First-principles data

## SnGe2Pb2 in Imm2
SevenNet-0 (machine-learned potential) results
remark: doubtful: it relaxed to a cell whose proportions differ from the given one's by over 8%
ΔHf: 0.18 eV per atom